Simulation summary

GaRu2Cr (Fm-3m) was studied in r²SCAN-L, where its total magnetic moment per atom equals 0.3 μ_B/atom.